C4Br2F6Te (C2/c), at 6 GPa / r²SCAN+D3(BJ) / volume: 14 Å³ per atom